Simulation summary

| compound | space group | case | functional | workfunction [eV] |
|---|---|---|---|---|
| tetragonal Al<sub>2</sub>Zn<sub>2</sub>Ca | P4/nmm, tetragonal | (110) surface, 6.2 Å film | hybrid DFT (HSE06) | 3.70 |